Q: What does PBE+D3(BJ) give for BiSbSe3 (space group C2/m)?
A: The mean radius of the first coordination shell around the selenium site is 2.928 Å.

Q: What does PBE give for TaNbSe5 (space group Pm)?
A: The mean radius of the first coordination shell around the selenium site is 2.545 Å.

Task: estimate the PBEsol result for LiCSe₂ (space group P2₁/c).
Answer: mean radius of the first coordination shell around the selenium site 1.921 Å

Task: estimate the PBE result for CdHg₅Se₆ (space group C2).
Answer: mean radius of the first coordination shell around the selenium site 2.643 Å